Relaxed structures from a DFT study of interstitial O near the interface of amorphous SiO2 on amorphous InGaZnO4 (model 2)

They can include metastable forms and reference structures, such as a clean host or a free molecule. Learned potentials proposed many of the starting structures, and made any amorphous part.

A periodic cell (Ga20In20O150Si35Zn20), relaxed in r2SCAN:
245
Lattice="11 0 0 0 11 0 0 0 26.7144" pbc="T T T"
In 8.234 5.674 0.024
O 1.24 7.064 0.033
O 6.828 1.359 0.081
In 10.923 9.116 0.107
Zn 8.842 1.087 0.179
O 3.443 9.165 0.176
O 7.107 3.884 0.489
Zn 10.493 3.443 0.588
O 6.698 6.923 0.75
O 6.77 9.491 0.906
Zn 5.754 0.11 0.996
O 9.645 10.573 1.075
Ga 2.4 10.65 1.199
Zn 2.681 7.69 1.306
O 9.777 7.825 1.319
O 9.307 2.333 1.683
Zn 10.972 6.342 1.684
O 3.978 6.357 1.72
O 4.088 0.143 1.843
Zn 2.086 2.718 1.75
O 0.76 4.245 1.896
O 1.367 9.257 1.864
O 9.019 5.285 1.992
O 1.452 0.979 2.295
In 8.481 9.213 2.275
Zn 10.376 0.848 2.498
In 7.775 3.435 2.569
In 5.743 6.765 2.627
O 1.457 6.865 2.898
O 3.34 3.414 2.961
O 6.453 1.969 3.277
In 2.909 5.395 3.28
O 7.584 7.652 3.506
Ga 4.431 10.276 3.469
O 6.698 5.108 3.589
O 6.245 10.071 3.647
Ga 8.546 5.97 3.731
Ga 1.483 8.591 3.682
O 8.812 10.907 3.67
In 10.958 4.207 3.836
O 3.397 8.806 3.781
Zn 4.671 2.442 3.914
O 10.971 2.005 4.176
Ga 7.147 0.581 4.274
Zn 1.794 0.914 4.361
O 8.952 3.995 4.355
O 10.235 6.319 4.408
O 4.47 6.345 4.464
O 3.854 0.662 4.558
O 0.779 10.081 4.675
O 1.605 4.767 5.145
Zn 6.927 8.633 5.157
Ga 5.761 5.138 5.305
Zn 9.907 10.694 5.326
O 10.18 1.71 5.388
O 4.571 3.631 5.549
Ga 3.683 7.788 5.496
O 1.733 7.83 5.558
O 5.109 9.015 5.963
O 6.53 0.902 6.084
O 2.115 1.867 6.135
Ga 2.761 3.618 6.11
O 6.657 6.734 6.146
O 8.428 9.547 6.15
In 0.285 6.34 6.262
In 9.159 3.356 6.434
O 7.068 4.217 6.392
In 4.466 0.019 6.485
Ga 1.109 9.49 6.547
O 3.942 6.739 7.048
O 9.547 5.361 7.134
O 10.939 10.873 7.124
Zn 6.227 2.694 7.239
O 2.771 9.858 7.212
Ga 7.739 5.793 7.338
Ga 0.772 1.499 7.41
Zn 7.812 0.266 7.468
Zn 5.578 7.716 7.522
O 10.908 8.253 7.511
O 10.857 3.063 7.699
Ga 9.105 8.772 7.693
O 2.883 4.075 7.88
O 8.149 2.169 7.998
O 1.143 6.058 8.289
Ga 3.039 5.908 8.379
O 8.177 7.375 8.423
O 4.548 0.596 8.502
Zn 3.406 2.45 8.82
O 8.381 10.054 8.865
O 1.734 1.381 9.018
O 5.486 3.003 8.982
Zn 0.229 4.457 8.958
O 5.456 8.755 9.048
O 7.257 5.146 9.066
In 3.568 9.708 9.149
Ga 0.729 7.765 9.303
O 2.643 7.739 9.602
Ga 8.682 2.638 9.744
O 4.253 5.731 9.797
Ga 8.759 6.086 9.837
Ga 5.707 4.58 9.924
O 10.016 1.432 10.142
O 0.551 9.521 10.073
Zn 9.877 10.499 10.079
O 9.511 4.314 10.229
O 10.358 7.011 10.254
In 5.319 1.29 10.432
In 7.033 8.834 10.369
Ga 0.762 1.913 10.466
O 3.732 2.621 10.796
O 1.075 3.763 10.801
O 7.421 2.088 11.042
O 3.548 10.6 11.034
Ga 3.762 7.064 11.126
O 7.934 7.021 11.215
O 6.137 10.57 11.343
Ga 2.787 3.889 11.629
O 8.769 9.659 11.561
O 5.941 4.668 11.759
O 5.387 7.823 11.846
In 1.639 10.078 11.757
Zn 10.583 4.587 11.979
O 0.951 1.064 12.069
O 3.028 5.66 12.209
In 9.706 7.87 12.274
O 2.804 8.255 12.319
In 7.71 0.357 12.418
Zn 6.997 3.317 12.634
In 4.482 9.63 12.729
In 6.736 6.331 12.796
O 10.854 6.239 12.861
Zn 1.523 7.03 13.167
O 0.362 9.009 13.31
O 2.631 3.382 13.394
O 6.238 1.776 13.468
O 8.132 4.66 13.537
O 10.392 3.401 13.65
O 2.453 10.51 13.807
O 9.012 0.696 13.879
In 1.02 2.031 13.875
O 8.216 7.498 13.86
In 3.497 5.041 14.243
O 5.617 10.428 14.226
O 5.307 6.19 14.411
Si 1.172 9.828 14.492
Si 9.216 4.038 14.604
Si 5.653 0.953 14.751
O 0.192 0.03 15.016
O 2.208 6.468 15.073
O 4.204 1.526 15.227
Si 9.553 10.942 15.165
O 9.01 9.444 15.339
Si 8.2 8.061 15.374
O 8.341 2.982 15.47
O 4.06 8.202 15.638
O 1.682 2.446 15.719
Si 5.333 7.206 15.711
O 9.872 4.984 15.772
O 6.631 8.124 15.796
O 1.48 8.89 15.763
O 6.627 1.11 16.053
Si 3.204 2.389 16.135
O 3.91 3.963 16.148
Si 2.552 7.728 16.051
O 9.209 0.728 16.528
Si 8.01 1.806 16.517
O 8.869 7.196 16.546
O 5.151 6.188 16.961
Si 9.402 5.788 17.102
Si 4.672 4.72 17.425
O 2.554 7.459 17.63
O 3.189 1.936 17.676
O 5.915 3.841 17.885
O 8.243 5.008 17.923
O 7.976 2.365 18.031
O 10.555 6.122 18.187
O 0.75 0.774 18.391
Si 7.4 3.777 18.536
O 3.625 4.833 18.625
Si 2.024 1.758 18.778
Si 2.561 7.902 19.183
O 9.846 9.765 19.246
O 1.401 3.173 19.257
O 2.975 9.444 19.419
Si 10.842 0.043 19.537
Si 10.851 6.536 19.731
O 1.109 7.541 19.768
O 2.881 1.062 19.971
O 3.619 7.035 20.024
O 7.36 3.807 20.148
Si 3.797 5.445 20.123
O 9.915 1.134 20.322
O 9.68 7.419 20.448
O 0.151 5.147 20.535
Si 2.538 10.577 20.503
Si 9.276 8.986 20.6
O 0.941 10.487 20.604
Si 1.276 3.977 20.658
O 5.281 5.26 20.651
O 2.685 4.704 21.024
O 7.683 9.043 20.966
Si 6.472 4.449 21.346
Si 9.367 0.601 21.761
O 0.996 2.853 21.788
O 9.801 9.992 21.824
O 7.743 0.544 21.858
O 3.162 10.411 21.956
O 5.772 3.305 22.246
O 7.339 5.49 22.192
Si 7.221 10.021 22.21
O 5.631 9.874 22.325
O 9.993 1.548 22.907
Si 4.36 10.596 23
Si 0.422 2.273 23.172
O 4.789 1.117 23.305
O 9.586 5.01 23.389
O 8.794 7.426 23.362
Si 8.224 5.902 23.477
Si 5.197 2.643 23.582
O 7.828 9.76 23.702
O 1.306 1.208 24.04
O 3.827 3.334 24.179
O 0.435 3.499 24.216
O 0.882 6.034 24.362
Si 8.841 8.686 24.384
O 3.85 9.933 24.374
Si 10.724 4.905 24.503
O 6.345 2.814 24.723
O 7.456 5.644 24.845
O 3.103 7.405 24.913
O 10.27 9.203 24.866
Si 3.928 8.714 25.423
Si 1.998 6.367 25.486
O 5.502 8.334 25.502
Si 1.071 1.289 25.656
Si 3.355 3.493 25.718
O 8.109 8.193 25.772
O 2.725 4.96 25.947
O 10.137 4.907 26.036
O 10.613 1.804 26.127
O 2.212 2.4 26.272
Si 6.238 2.832 26.342
O 1.412 10.864 26.34
Si 6.702 8.265 26.549
O 4.638 3.09 26.657

A periodic cell (Ga40In40O301Si70Zn40, charge +2), relaxed in HSE06:
491
Lattice="11 11 0 -11 11 0 0 0 26.7144" pbc="T T T"
In -2.699 5.608 0.019
O 1.328 6.99 0.042
O 1.334 17.999 0.002
O -7.48 9.073 0.091
In 0.006 9.072 0.057
Zn -2.063 12.052 0.1
O 6.902 12.334 0.144
In -0.006 20.079 0.066
O 3.499 9.124 0.173
Zn 8.918 12.075 0.184
O -3.852 14.825 0.434
O -3.809 3.846 0.544
Zn -0.402 3.398 0.558
Zn -0.454 14.421 0.569
O -4.236 6.854 0.704
O 6.717 6.866 0.74
Zn -5.146 11.056 0.831
O -4.191 9.401 0.912
O 6.849 9.421 0.963
O -1.295 10.513 0.966
O 9.733 10.532 0.985
Ga -8.466 10.555 1.04
Zn 5.849 11.052 1.038
Ga 2.493 10.594 1.192
Zn 2.787 18.612 1.245
Zn 2.724 7.666 1.31
O -1.113 7.793 1.291
O -1.092 18.816 1.365
Zn 2.252 2.682 1.595
O -1.644 13.288 1.642
Zn 0.085 17.305 1.629
O -1.582 2.336 1.716
Zn 0.034 6.269 1.694
O -6.77 11.009 1.737
O 4.076 17.296 1.737
O 4 6.334 1.756
Zn 2.15 13.69 1.752
O 1.493 20.199 1.785
O 0.846 4.161 1.912
O 1.438 9.208 1.862
O 4.18 11.056 1.878
O 0.783 15.228 1.915
O -1.91 5.312 2.016
O -9.382 11.919 2.036
O -2 16.258 1.953
In -2.417 9.143 2.197
O 1.537 11.931 2.236
In 8.596 9.184 2.267
Zn -0.505 0.773 2.416
Zn -0.517 11.789 2.392
In -3.161 14.422 2.497
In -3.087 3.449 2.629
In -5.144 6.669 2.588
In 5.777 6.7 2.613
O 3.403 3.407 2.888
O 1.556 17.818 2.891
O 1.449 6.811 2.968
O 3.391 14.382 2.978
O -4.476 12.938 3.136
In 2.915 5.358 3.285
In 2.986 16.353 3.282
O -3.437 7.671 3.42
Ga -6.431 10.237 3.389
O 6.588 13.045 3.406
O 7.58 7.626 3.462
O -2.025 10.813 3.518
O 8.931 10.802 3.54
Ga 4.515 10.282 3.551
O -4.267 16.08 3.592
Ga 1.611 19.558 3.599
O -4.151 5.113 3.65
Ga 1.532 8.565 3.69
O -7.485 8.782 3.732
Ga -2.444 16.957 3.675
In 0.172 3.669 3.82
Ga -2.315 6.032 3.75
O 3.455 8.799 3.787
O -4.66 10.139 3.783
O 6.329 10.204 3.783
Zn -6.217 13.481 3.815
In -0.028 15.175 3.841
Zn -9.093 11.785 4.041
Zn 4.751 13.415 3.965
Ga -3.607 11.631 4.128
O 0.105 13.011 4.085
O 0.206 1.675 4.175
Zn 1.841 11.89 4.35
O -2.028 14.941 4.309
O -1.754 4.091 4.369
O -7.121 11.665 4.372
Ga 7.349 11.681 4.433
O -0.754 17.27 4.362
O 4.531 17.332 4.444
O 4.483 6.321 4.458
O 3.842 11.658 4.583
O 0.948 21.018 4.584
O -0.994 6.853 4.658
O 0.842 10.058 4.671
O 1.63 4.623 5.083
Zn -4.051 8.655 5.125
Zn 6.932 8.69 5.115
Zn 10.116 11.142 5.124
O 1.603 15.761 5.119
Zn -1.094 10.69 5.298
O -0.65 12.676 5.259
Ga -5.213 16.14 5.302
Ga 5.801 16.146 5.307
O -6.401 14.646 5.448
Ga -7.272 7.754 5.467
Ga 3.71 7.769 5.491
O 4.553 14.701 5.511
O 1.785 18.818 5.545
O 1.768 7.808 5.57
O 8.659 12.373 5.616
O -3.382 12.308 5.804
O 5.088 9.014 5.964
O -6.001 9.096 5.987
Ga 2.857 3.602 6.124
O 6.677 6.705 6.126
O -4.344 6.763 6.148
O -2.574 9.532 6.101
O 8.376 9.55 6.091
Ga 2.768 14.63 6.099
In 0.236 6.368 6.206
O 2.133 12.886 6.161
In 0.278 17.365 6.195
In -6.984 11.058 6.337
O 6.238 11.957 6.263
In -2.048 14.073 6.296
In -1.913 3.259 6.388
O -3.929 4.232 6.394
O -8.507 12.764 6.35
O -3.967 15.198 6.443
Ga 1.117 9.488 6.534
In 4.413 11.014 6.545
Ga 1.075 20.486 6.454
O -10.959 11.01 6.892
O 3.96 6.759 7.065
O -0.062 10.867 7.086
O -1.43 16.295 7.064
O 3.931 17.76 7.06
O -1.438 5.255 7.18
Ga -3.241 5.794 7.322
O 2.753 9.869 7.254
Zn 7.94 11.399 7.285
Zn 6.235 13.687 7.297
Ga -3.215 16.773 7.305
Ga 0.956 1.494 7.436
O -0.027 3.03 7.351
O -8.357 9.927 7.365
Ga 0.731 12.513 7.368
O -0.12 19.324 7.442
Zn -5.427 7.749 7.493
Zn 5.611 7.732 7.497
O -0.091 8.287 7.513
Zn -3.279 11.352 7.497
Zn -4.779 13.847 7.547
Ga -1.898 8.818 7.637
O -5.499 11.843 7.589
O -0.34 13.97 7.587
Ga -1.951 19.825 7.6
O 2.957 4.165 7.853
O 2.858 15.108 7.856
O 8.116 13.287 8.122
O 1.084 6.057 8.213
O -2.977 13.246 8.2
O 1.065 17.082 8.217
O -2.759 7.375 8.344
O -2.789 18.38 8.339
Ga 2.983 5.998 8.384
Ga 2.971 16.928 8.365
O 4.406 11.632 8.581
Zn -0.129 15.548 8.634
Zn -0.056 4.498 8.661
O -6.396 11.652 8.737
O -2.651 10.072 8.825
O 8.395 10.123 8.783
Zn 3.304 13.487 8.855
O -5.537 8.757 9.047
O 5.445 8.774 9.036
O 1.613 12.474 9.019
Zn -7.677 13.69 9.025
O 5.441 14.059 9.006
O -3.826 5.269 9.059
O -9.264 12.505 9.106
O -3.821 16.256 9.061
In -7.419 9.607 9.204
In 3.555 9.708 9.184
O -5.635 14.121 9.227
Ga 0.658 7.801 9.29
Ga 0.659 18.82 9.257
O 2.561 7.756 9.574
O 2.564 18.728 9.567
Ga -2.372 2.68 9.828
Ga -2.306 6.171 9.828
O 4.171 16.755 9.804
Ga -2.32 17.198 9.839
O 4.162 5.797 9.851
Ga -2.36 13.702 9.857
Ga 5.657 15.645 9.918
Ga -5.324 15.756 10.01
O 0.509 20.582 10.042
O -0.986 1.505 10.137
O 0.469 9.543 10.105
Zn -1.179 10.56 10.057
Zn 9.825 10.57 10.054
O -1.52 4.375 10.159
O -1.048 12.484 10.24
O -1.538 15.41 10.184
O -0.712 18.109 10.228
O -0.688 7.043 10.261
In 7.009 8.977 10.329
In -4.006 8.939 10.388
In 5.292 12.367 10.402
Ga 0.7 12.983 10.505
Ga 0.726 1.993 10.553
In -5.709 12.471 10.712
O 3.7 13.646 10.817
O 1.039 3.811 10.881
O 1.043 14.782 10.892
O -7.507 10.579 11.013
O -7.396 13.61 10.989
O 3.468 10.565 11.056
O 7.381 13.142 11.107
O -3.131 7.119 11.195
Ga 3.675 7.1 11.181
O -3.604 13.177 11.171
Ga 3.698 18.044 11.154
O -3.155 18.147 11.191
O 6.081 10.661 11.296
O -4.906 10.657 11.353
O 8.701 9.745 11.532
O -2.294 9.719 11.553
In -9.426 10.121 11.738
Ga 2.743 14.884 11.679
O 5.928 15.746 11.743
Ga 2.688 3.942 11.765
In 1.558 10.112 11.769
O -5.054 15.775 11.822
Zn -0.44 4.679 11.936
O -5.695 7.873 11.852
O 5.287 7.893 11.883
Zn -0.41 15.666 11.94
O 0.929 1.105 12.131
O 0.942 12.104 12.096
O 2.994 16.66 12.247
O 3.003 5.697 12.291
In -1.351 7.937 12.271
O 2.694 8.275 12.315
In -1.358 18.959 12.257
O 2.717 19.26 12.266
In -3.342 11.391 12.461
In 7.599 11.394 12.472
Zn 6.93 14.387 12.672
In -4.311 6.402 12.791
In -6.626 9.627 12.763
In 4.373 9.663 12.764
Zn -4.02 14.417 12.754
O -0.226 17.326 12.819
In -4.321 17.462 12.818
O -0.224 6.311 12.858
Zn 1.44 7.081 13.243
Zn 1.461 18.05 13.179
O 0.308 9.055 13.338
O 0.309 20.065 13.275
O -4.89 12.838 13.428
O 2.649 14.396 13.447
O 2.542 3.471 13.524
O 6.198 12.836 13.501
O -0.681 3.453 13.62
O -2.931 4.726 13.563
O -0.627 14.457 13.627
O -2.88 15.752 13.591
O -2.848 7.573 13.841
O -8.551 10.462 13.778
O 2.429 10.507 13.81
O -2.842 18.609 13.843
In 0.926 2.114 13.926
O -2.047 11.682 13.904
O 8.972 11.675 13.865
In 0.989 13.101 13.885
O -5.445 10.485 14.181
O 5.611 10.479 14.163
In 3.461 5.119 14.325
In 3.471 16.071 14.279
O -5.73 6.23 14.408
O 5.279 6.247 14.442
Si 1.136 9.869 14.511
Si 1.139 20.846 14.467
Si -1.836 4.084 14.601
Si -1.782 15.083 14.608
Si -5.426 12 14.731
Si 5.629 11.982 14.765
O -10.823 11.061 14.982
O 0.154 11.071 15.017
O 2.177 6.55 15.11
O 2.172 17.499 15.055
Si -1.479 10.944 15.186
Si 9.538 10.962 15.161
O -6.865 12.56 15.222
O 4.185 12.529 15.253
Si -2.845 8.083 15.377
O -1.993 9.44 15.369
O 9.01 9.468 15.38
O -2.658 13.993 15.428
Si -2.816 19.099 15.386
O -2.695 3.01 15.457
O -6.985 8.23 15.619
Si -5.707 7.241 15.712
Si 5.311 7.252 15.747
O 4.049 8.261 15.653
O 1.668 13.449 15.729
O 1.43 19.901 15.733
O 1.618 2.436 15.771
O -1.142 5 15.764
O 6.623 8.147 15.841
O -4.415 8.166 15.79
O 1.461 8.954 15.791
O -1.097 15.978 15.789
O 6.625 12.105 16.046
O -4.415 12.166 15.994
Si 2.511 18.754 16.041
Si 2.541 7.804 16.087
Si 3.187 13.408 16.146
O 3.85 3.995 16.175
Si -7.853 13.415 16.152
O 3.889 14.985 16.159
O -2.208 7.173 16.524
O -1.849 11.734 16.532
O 9.215 11.776 16.505
Si -3.025 12.832 16.482
Si 7.997 12.829 16.508
O -2.117 18.192 16.498
O -5.906 6.222 16.951
O 5.088 6.222 16.973
Si -1.595 5.807 17.098
Si -1.592 16.802 17.097
Si 4.634 4.749 17.442
Si 4.677 15.74 17.425
O 2.519 18.47 17.611
O 2.568 7.524 17.655
O -7.818 12.944 17.682
O 3.195 12.964 17.682
O 5.962 14.897 17.809
O -5.104 14.883 17.85
O -2.775 16.036 17.883
O -2.693 5.005 17.968
O -3.063 13.397 17.987
O 7.964 13.373 18.022
O -0.42 6.197 18.136
O -0.459 17.14 18.194
O 0.753 0.776 18.413
O 0.786 11.792 18.409
Si -3.589 3.792 18.526
Si -3.62 14.811 18.493
O 3.618 4.854 18.661
O 3.689 15.808 18.67
Si -8.973 12.757 18.791
Si 2.051 12.779 18.799
Si 2.582 7.933 19.217
O -1.093 9.784 19.234
Si 2.569 18.893 19.171
O 1.416 3.175 19.263
O 1.424 14.186 19.28
O -1.133 20.763 19.254
O -8.038 9.439 19.391
O 3.008 9.466 19.457
Si 10.854 11.041 19.558
Si -0.114 11.062 19.553
Si -0.133 6.562 19.694
Si -0.142 17.529 19.738
O 1.13 7.555 19.779
O 1.14 18.499 19.78
O 3.635 7.055 20.048
O -8.106 12.053 19.969
O 2.925 12.087 19.977
O 3.663 18.044 19.98
O -3.686 3.809 20.129
O -3.647 14.84 20.096
Si 3.788 5.465 20.158
Si 3.816 16.457 20.155
O -1.086 1.123 20.335
O -1.055 12.143 20.331
O -1.305 7.434 20.411
O 0.141 5.159 20.474
Si -8.447 10.567 20.487
Si 2.581 10.613 20.526
O 0.131 16.134 20.533
O -1.294 18.424 20.459
Si 1.263 3.999 20.644
Si -1.686 8.999 20.568
O -10.042 10.491 20.62
O 0.985 10.53 20.631
Si -1.702 19.984 20.602
O 5.262 5.26 20.7
Si 1.279 14.994 20.673
O 5.26 16.258 20.774
O -3.275 9.063 20.926
O 2.657 4.735 21.04
O 7.709 9.027 20.971
O 2.664 15.759 21.034
Si -4.522 15.431 21.319
Si 6.487 15.428 21.374
O 0.959 2.89 21.778
O -1.163 9.985 21.805
O 9.817 9.986 21.828
Si -1.588 11.594 21.765
Si 9.372 11.589 21.772
O 1.023 13.875 21.812
O -7.784 10.377 21.918
O -3.208 11.544 21.873
O 7.754 11.515 21.89
O 3.219 10.463 21.972
O -3.603 5.444 22.201
Si -3.718 10.012 22.192
Si 7.256 9.983 22.23
O -5.185 14.23 22.168
O -3.639 16.437 22.185
O 5.67 9.817 22.349
O -5.304 9.852 22.294
O 5.861 14.252 22.284
O -1.008 1.546 22.912
O -0.945 12.51 22.923
Si -6.586 10.553 22.954
Si 4.418 10.569 23.018
Si 0.421 2.272 23.152
Si 0.469 13.257 23.183
O -2.178 7.402 23.343
O -6.174 12.069 23.302
O -1.346 5.009 23.401
O 4.903 12.061 23.375
O -1.394 15.981 23.402
O -2.204 18.38 23.358
Si -2.722 5.877 23.474
Si -5.747 13.596 23.514
Si -2.763 16.859 23.462
Si 5.302 13.591 23.621
O -3.11 9.738 23.683
O 7.873 9.717 23.72
O -9.675 12.191 23.975
O 1.382 12.207 24.041
O -7.103 14.316 24.103
O 0.46 3.464 24.234
O 3.93 14.283 24.201
O 0.443 14.463 24.247
O -7.081 9.854 24.315
O 0.929 16.979 24.347
O 0.963 5.991 24.373
Si -2.102 8.658 24.358
O 3.878 9.882 24.368
Si -2.126 19.626 24.385
Si -0.213 4.887 24.51
Si -0.249 15.879 24.503
O -4.591 13.792 24.642
O -0.658 9.137 24.833
O 6.437 13.776 24.775
O -3.542 16.604 24.823
O 3.18 18.318 24.849
O -3.469 5.617 24.852
O 3.195 7.349 24.93
O -0.68 20.099 24.851
Si -6.993 8.628 25.339
Si 3.991 8.68 25.422
Si 2.068 17.302 25.442
Si 2.087 6.311 25.487
O -5.421 8.267 25.459
O 5.572 8.351 25.524
Si 1.138 1.234 25.593
Si 3.433 3.442 25.637
Si 1.17 12.258 25.656
Si 3.448 14.452 25.727
O -2.821 8.188 25.76
O -2.835 19.135 25.794
O 2.816 4.899 25.927
O 2.798 15.911 25.932
O -0.834 15.904 26.04
O -0.292 1.757 26.134
O -0.794 4.886 26.05
O -0.277 12.777 26.145
O 2.298 2.345 26.185
O -9.499 10.785 26.208
O 1.501 10.825 26.326
O 2.307 13.363 26.285
Si -4.692 13.781 26.254
Si 6.316 13.801 26.39
Si -4.232 8.201 26.517
Si 6.761 8.227 26.572
O -6.293 14.008 26.578
O -4.076 12.312 26.675
O 4.72 14.075 26.69
In -2.765 16.618 26.691
